Computed values

- AlTaO4 [Cmc21]: r²SCAN (remark: doubtful: the result may have an error that comes from the set-up or the analysis) average distance from the Al site to its 9 nearest neighbors 2.403 Å